CaAl2Ge2 (P63/mmc) was studied in r2SCAN, where its formation energy per atom equals -0.4 eV per atom.